{"formula": "polar o-phase (Pca21) HfO2 (101) film with 8 layers of metal ions and vacuum on both sides", "case": "polarization along c, H2O adsorbed on both sides, 1 per side per 36 Å² surface cell", "xc": "r2SCAN+rVV10", "remark": "not checked against measurements; it may have no barrier to the lower form; only metastable", "fraction of the bulk polar displacement present at the slab centre, along the bulk polar direction [%]": 50, "magnitude of the cation off-centring relative to the anions, parallel to the surface, at the centre of the film [Å]": 0.148, "polar displacement of cations relative to anions at the film center, toward the positive surface [Å]": 0.062}
{"formula": "a free-standing (010) film of 8 cation layers cut from polar orthorhombic (Pca21) ZrO2", "case": "polar axis c, with 2 × (O replaced by 2 F) on each face per 27 Å² cell", "xc": "r2SCAN+rVV10", "remark": "not checked against measurements", "fraction of the bulk polar displacement present at the slab centre, along the bulk polar direction [%]": 76, "magnitude of the cation off-centring relative to the anions, parallel to the surface, at the centre of the film [Å]": 0.219, "mid-film cation–anion polar displacement (out-of-plane magnitude) [Å]": 0.000}